Computed values

Task: estimate the HSE06+D3 result for ZrSn2Se6 (R-3).
Answer: a-axis lattice constant 6.612 Å, c-axis lattice parameter 19.22 Å, mass per unit volume 5.494 g/cc, nearest-neighbor distance averaged over all atoms 2.699 Å and average interlayer spacing 6.407 Å